1. wurtzite aluminium nitride, defect pair of hafnium substituting for aluminum and hafnium substituting for aluminum, charge -1, spin 1/2, about Cs symmetry, nucleus: Al with 4 N at 1.86 to 1.90 Å, 3.14 Å from the atom with the most spin, mean of 2 alike: DD-PBE0 on HSE06 geometries (remark: the isotropic part lacks core polarization) ²⁷Al Fermi contact coupling A_iso 10.8 MHz, ²⁷Al dipolar hyperfine coupling b (A_∥ = a_iso + 2b) 0.17 MHz
2. amorphous Si3N4 with one added Fe atom, defect charge +1, E_F at mid-gap, mean over cells (lowest-energy site in each): DD-PBE0 on r2SCAN geometries (remark: not checked against measurements; a learned potential made the glass; the guest binds to a flaw of the glass in some cells) insertion energy relative to an isolated Fe atom -2.54 eV
3. alpha-quartz germanium oxide (P3121, No. 152), interstitial tin (Sn_{i}) diffusion, path: the lowest for long-range travel along one line, charge +2: DFT-PBEsol (remark: not checked against measurements) lowest principal component of the activation elastic dipole tensor, transition state minus the orientation average of the ground state (positive if the crystal expands) -6.4 eV, middle eigenvalue of ΔP = P_saddle − ⟨P_ground state⟩, with ⟨ ⟩ the average over orientations (positive for lattice expansion) 0.2 eV, largest principal value of the saddle-point elastic dipole tensor relative to the orientationally averaged ground-state dipole tensor (positive for lattice expansion) 5.4 eV
4. quartz (silicon(IV) oxide) (P3221, No. 154), defect pair of an interstitial potassium atom and germanium substituting for silicon, charge 0, spin 1/2, about C1 symmetry, nucleus: O with 2 Si at 1.60 to 1.63 Å, 4.32 Å from the atom with the most spin: r2SCAN on HSE06 geometries (remark: this charge is never the stable one; in a test radical the isotropic part was over 25% off the all-electron value) Fermi contact hyperfine coupling a_iso of ¹⁷O -6.47 MHz, anisotropic part b of the ¹⁷O hyperfine interaction (A∥ = a_iso + 2b) -2.00 MHz
5. rutile titanium(IV) oxide (P42/mnm, No. 136), iridium substituting for titanium, spin state with total moment 1 μB for defect charge 0 and 0 μB for defect charge -1: hybrid DFT (HSE06) (remark: depends on the cell's size; the host also self-traps holes; such barriers missed their lab check, and real ones can be far lower) classical hole capture barrier at charge -1 from the configuration coordinate diagram 0.63 eV, hole capture barrier from Marcus theory (initial charge state -1) 0.55 eV
6. a-In-Zn-O (cation ratio In:Zn = 1:2), Zn atom (bonded to 4 O at 1.91 to 2.06 Å), defect-free, melt-quenched sample 4: r2SCAN with semicore states (remark: such values missed their lab check; a learned potential made the glass) ⁶⁷Zn NMR quadrupolar coupling parameter C_Q 25.0 MHz
7. monoclinic HfO2 (P21/c), Nb on Hf's site next to interstitial F, charge -2, spin 1, about C1 symmetry, nucleus: F with 3 Hf at 2.19 to 2.40 Å and 5 O at 2.28 to 2.51 Å, part of the defect, 3.26 Å from the atom with the most spin: r2SCAN on HSE06 geometries Voronoi spin population of the atom 0.007 electrons
8. free-standing (101) slab of polar orthorhombic (Pca21) Hf0.5Zr0.5O2 with 4 cation layers, adsorbed OH⁻/H⁺ pairs at 1 per 37 Å² (anion on the positive face, cation on the negative), alternately stacked Hf and Zr planes, polar direction parallel to c: HSE06 on r2SCAN+rVV10 geometries (remark: not checked against measurements; the bare film is only metastable) ΔE_rxn per pair of charges added to the faces (clean-slab reference, H2O consumed, exothermic if negative) -2.464 eV
9. decomposition of surface-bound HCHO to surface-bound CH2 and O on Mo(110) with 8.9 coadsorbed Cl atoms per nm², supercell area of 1.12 nm²: r2SCAN+rVV10//rev-vdW-DF2 (remark: the same calculation in rev-vdW-DF2 missed its lab check on clean surfaces' barriers; the layer rearranges into a higher form than its reference, and a lower one may exist) forward activation barrier from the adsorbed reactant 0.59 eV, activation energy of the reverse reaction from the separately adsorbed products 2.22 eV, transition-state destabilisation relative to the clean surface, both energies referenced to the gas (positive = less stable) 1.84 eV
10. a-Ga2O3, Ga atom (bonded to 5 O; to 4 O without the defect; 3.78 Å from the defect) at interstitial H (charge -1; as a hydroxyl; nearest metals Ga at 2.5 Å, Ga at 2.5 Å, Ga at 2.8 Å, Ga at 2.9 Å and Ga at 3.1 Å): DFT (r2SCAN) (remark: not checked against measurements; a learned potential made the glass; metals trap two of the electrons; without the cell's charged background, about 0.2 eV higher per unit of positive charge; with the core hole its sign may differ) initial-state Ga 1s core-level binding energy shift relative to the Ga average in the defect-free film -0.10 eV, Ga 1s binding energy shift in the initial-state approximation, relative to the same atom without the defect -0.05 eV
11. a shorted capacitor of tetragonal (P4mm) PbZr0.5Ti0.5O3 (001) between Al(001) electrodes, 16 cation planes thick, ending in (Zr,Ti)O2 below and PbO above, ordered alloy, fcc Al strained to fit the film, abrupt single-domain model: r2SCAN+rVV10 (remark: not checked against measurements; an electrode reconstructed; carriers spilled into the film in r2SCAN+rVV10, so barriers and fields reflect a pinned band edge, not the interface) shift in the average of the top and bottom electron barriers on switching the polarization from down to up -0.62 eV, top-electrode voltage at which both polarization states are equally stable (to first order) 0.60 V
12. CO adsorbed on Al-terminated D023-ZrAl3(110): detailed balance with unit sticking on RPBE//rev-vdW-DF2 (remark: the same calculation in rev-vdW-DF2 missed its lab check on binding energies) common logarithm of the desorption rate coefficient k_des in s⁻¹ at 200 °C 9.3, common logarithm of the desorption rate coefficient k_des in s⁻¹ at 300 °C 10.3, common logarithm of the desorption rate coefficient k_des in s⁻¹ at 400 °C 11.1
13. second intermediate in the aqueous cleavage of the Si-Sb bond of SiF3-SbH2 (a cluster model of antimony-doped silicon) by F⁻, 3 further explicit waters, etchant at 1 mol/L, associative path; at this point: adduct: B3LYP-D4/C-PCM interatomic distance r(Si-Sb) for the bond to the departing group 2.690 Å, length of the new Si-O bond 1.980 Å, entering group–reaction centre–leaving group bond angle 90 degrees
14. GeSe2 (amorphous), reaction Se-Se + HCl → Se-Cl + H-Se of one molecule with one Se-Se bond, one 2.35 Å bond taken as representative, with the attacked Se bonded to 1 Se and 1 Ge and the leaving Se bonded to 1 Se and 1 Ge at an angle of 96° to the bond: PBE0-D3(BJ) on r2SCAN+rVV10 geometries (remark: a learned potential made the glass; the highest of 2 saddles; the attacked bond doesn't fully break) calculated Γ-point band gap of the cell at the transition state 2.56 eV
15. atomic Cl adlayer on Rh(100), supercell area of 1.16 nm²: rev-vdW-DF2 (remark: at best metastable in rev-vdW-DF2; lies above a mixture of thinner and denser layers in rev-vdW-DF2) Φ at 12.0 adsorbates per nm² 5.69 eV, mean net charge per adsorbate from Bader analysis, coverage 12.0 per nm² -0.28 e
16. ruthenium oxide (RuO2) (P42/mnm, No. 136), interstitial argon (Ar_{i}) diffusion, slowest diffusion direction, parallel to the (001) plane: r2SCAN + harmonic transition-state theory (remark: not checked against measurements; run without spin, though r2SCAN would give the crystal moments; the small cell strains the interstitial, raising its energy; most of the impurity would be trapped at vacancies, so a measured diffusivity would be lower; reaching this path from the most stable site may cost more) base-10 logarithm of the diffusivity D (m²/s) at 100 °C -26.1, base-10 logarithm of the diffusivity D (m²/s) at 400 °C -17.6, base-10 logarithm of the diffusivity D (m²/s) at 800 °C -13.7, apparent activation energy of the diffusion coefficient at 400 °C 1.41 eV, log10 D_0 (D_0 in m²/s, T = 400 °C) -7.1
17. La-for-Hf substitution at the (010)-plane 180° ferroelectric domain wall in o-phase (Pca2_1) HfO2, with the tetragonal pattern reversed and the polar layers in register, which is locally Pbca, at -2% biaxial strain across the polar axis, charge -1, defect at (0, 0, 0) of the non-polar parent's cell, one defect per 52 Å² of wall, wall moving with oxygen crossing the cation plane: LDA on r2SCAN+rVV10 geometries (remark: not checked against measurements; uncorrected for its images' field, which can attract the wall) energy barrier for the domain wall to step through the defect in the easier direction 0.668 eV, E_a for the wall step through the defect, harder direction 0.785 eV, overall migration barrier of the domain wall past the defect in the easier direction 0.943 eV, maximum cumulative energy rise as the domain wall passes the defect, harder direction 1.010 eV
18. α-aluminium oxide, technetium substituting for aluminum, charge -1, spin 1/2, about C3 symmetry, nucleus: Al with 6 O at 1.81 to 1.99 Å, 3.52 Å from the atom with the most spin, mean of 3 alike: DD-PBE0 on HSE06 geometries ²⁷Al quadrupolar coupling constant -4.53 MHz, Voronoi spin population of the atom 0.000 electrons
19. 4H-carborundum (P63mc, No. 186), aluminum substituting for carbon, 4H, Al displaced from the h C lattice site like an interstitial adjacent to a vacancy, +3 charge state, 2 unpaired electrons, no free-carrier scattering, defect density 1×10²⁰ /cm³, directional average: HSE06 (partly with r2SCAN force constants) + T-matrix and Boltzmann transport (remark: the same calculation in r2SCAN missed its lab check on dopants that give free carriers; the defect's scattering is probably a little low; leaves out scattering by the defect's spin or reorientation; from a small supercell, whose images affect the defect strongly) phonon heat conductivity at a temperature of 200 K 275 W m⁻¹ K⁻¹, phonon heat conductivity at a temperature of 400 K 122 W m⁻¹ K⁻¹, phonon heat conductivity at a temperature of 600 K 85.0 W m⁻¹ K⁻¹
20. tantalum(III) nitride (TaN) (P-6m2, No. 187), interstitial sulfur (S_{i}) diffusion, S replacing N at rest, the N atom expelled, fastest in-plane direction of (001), under 1 bar of S2 gas, ideal dilute solution, no compound phase: RPBE + harmonic transition-state theory on rescaled r2SCAN geometries and vibrations (remark: not checked against measurements; the small cell strains the interstitial, raising its energy; the small cell strains the saddle, raising its energy; a lower path may have been missed) log₁₀[Φ/(atoms m⁻¹ s⁻¹)] at 100 °C -124.6, log₁₀[Φ/(atoms m⁻¹ s⁻¹)] at 400 °C -61.4, log₁₀[Φ/(atoms m⁻¹ s⁻¹)] at 800 °C -32.1
21. GaF3(01-12) at its fivefold site, ligand transfer F* + SiCl4 → Cl* + SiFCl3, which hands Cl to a top Ga atom (originally bonded to 5 F; already with 1 Cl in place of as many F), 2.01 nm² supercell: r2SCAN+rVV10 (remark: other bonds change too; the ligand ends on another atom) ZPE(separated products) − ZPE(separated reactants) 0.01 eV
22. amorphous indium gallium zinc oxide with an atomic ratio of In:Ga:Zn = 2:1:2, O atom (bonded to 1 Ga and 3 Zn; 2.91 Å from the defect) at an O vacancy with one H 3.5 Å away (charge -1; as H on metal; the missing O was bonded to 1 In, 1 Ga and 1 Zn; the metals nearest to the vacant site are Zn at 1.7 Å, In at 1.9 Å, In at 2.4 Å, Zn at 3.3 Å and In at 3.4 Å): DFT (r2SCAN) (remark: not checked against measurements; a learned potential made the glass; it may ionize in a larger cell; metals trap two of the electrons, and in HSE06 such forms are almost never as stable as charge +1; without the cell's charged background, about 0.2 eV higher per unit of positive charge; with the core hole its sign may differ) initial-state O 1s core-level binding energy shift relative to the O average in the defect-free film 0.47 eV, O 1s binding energy shift in the initial-state approximation, relative to the same atom without the defect -0.04 eV
23. copper (Cu) (Fm-3m, No. 225), Pt solute atom at the (111) surface, unreconstructed stepped (332) surface, 11.7 Å wide terraces, close-packed B steps with triangular microfacets, one step-edge Cu replaced by Pt every 7.6 Å along the edge: DFT-PBEsol vertical position with respect to the bulk-terminated step edge (positive upward) -0.07 Å, lateral offset from the unrelaxed step edge toward the lower terrace -0.06 Å, closest Pt-Cu contact 2.50 Å
24. the gas-phase protolysis WBr5 + (CH3)3CNH2 → W((CH3)3CNH)Br4 + HBr: ωB97M-V//ωB97X-D3(BJ) (remark: this method missed its lab check on activation energies; strong spin-orbit coupling is left out) ΔH‡(298 K) relative to separated reactants on the doublet surface 19.7 kJ/mol